Computed values

r²SCANh predicts that CuMg14AlO16 [Pmmm] has a net moment of 0.00 μB per atom.
DFT-r2SCAN gives tetragonal KNi2Ge2 [I4/mmm] a net moment of 0.00 μB per atom.
DFT-r2SCAN predicts that Ni15PdAl4 [P4/mmm] has a net moment of 0.31 μB per atom.
DFT-r2SCAN predicts that cubic PtBe4Al [F-43m] has a net moment of 0.00 μB per atom.
r²SCAN+rVV10 gives cubic Ti3ZnO [Pm-3m] a net moment of 0.00 μB per atom.
DFT-r2SCAN predicts that MnFeAl12 [Amm2] has a net moment of 0.00 μB per atom.
DFT-r2SCAN gives rhombohedral AuSc7In8F48 [R-3] (remark: the magnetic order is undecided) a net moment of 0.03 μB per atom.
r²SCAN+U predicts that orthorhombic BaDy2NiO5 [Immm] (remark: 4f moments left out) has a net moment of 0.00 μB per atom.
DFT-r2SCAN gives triclinic Ag2CdSnTe2Se2 [P1] a net moment of 0.00 μB per atom.
DFT-r2SCAN predicts that hexagonal Zr2RuGa3 [P63/mmc] has a net moment of 0.13 μB per atom.
HSEsol gives triclinic Mg8Hg3CdSe12 [P1] a net moment of 0.00 μB per atom.
r²SCAN+rVV10 predicts that cubic In2Ge2O7 [Fd-3m] has a net moment of 0.00 μB per atom.
DFT-PBEsol predicts that Y12Cu5Sb [Immm] has a net moment of 0.00 μB per atom.
r²SCANh predicts that rhombohedral HgZnS2 [R3m] has a net moment of 0.00 μB per atom.
r²SCAN+rVV10 predicts that monoclinic YBi15O24 [Pm] has a net moment of 0.00 μB per atom.
DFT-r2SCAN gives Fe6AlGe [R-3m] a net moment of 1.83 μB per atom.
r²SCAN+rVV10 gives rhombohedral Ag3BiTe4 [R3m] a net moment of 0.00 μB per atom.
r²SCAN+rVV10 gives ZrGeO4 [I41/a] a net moment of 0.00 μB per atom.
r²SCAN+U predicts that ZnMo2O4 [Fd-3m] has a net moment of 0.00 μB per atom.
DFT-r2SCAN predicts that stannite Cu2ZnGeS4 has a net moment of 0.00 μB per atom.
r²SCAN+rVV10 gives orthorhombic TbGeBi [Cmcm] (remark: 4f moments left out) a net moment of 0.00 μB per atom.
DFT-r2SCAN predicts that hexagonal HfTe [P-6m2] has a net moment of 0.00 μB per atom.
r²SCAN+U gives orthorhombic KLi2FeO3 [Cmcm] a net moment of 0.00 μB per atom.
DFT-r2SCAN gives rhombohedral Co3Al3Si [R-3m] a net moment of 0.20 μB per atom.